interstitial H near the SiO2 interfaces with the +c and −c polar faces of 4H-SiC (interface model 3) (4.9 Å into the 4H-SiC from interface 1 (4H-SiC Si face (0001) against SiO2), q=+1 bonding 1 C + 1 Si, q=-1 bonding 3 Si) was studied in HISS (remark: one site in one model; a metastable level in HSE06; the same calculation in HSE06 missed its lab check), where its defect level (+1/0) above EV of 4H-SiC equals 2.84 eV and its defect level (0/-1) above EV of 4H-SiC equals 1.54 eV. Within TASK, interstitial C near the interface of Al2O3 on 4H-SiC(0001) (4.0 Å into the amorphous Al2O3 from interface 2, the C face, (000-1), of 4H-SiC against Al2O3, bonded to 1 Al + 2 O at charge +2, bonded to 5 Al at charge -4) (remark: one site in one model; one charge is only metastable; includes a wider rearrangement of the stack; not converged with the cell's size; the same calculation in HSE06 missed its lab check) is found to have a defect level (+1/0) above EV of 4H-SiC of -0.37 eV.